Simulation summary

1. Ca₃ScAl₈ (space group P4̄m2, tetragonal): r²SCAN first-step gravimetric F₂ capacity 5.0 %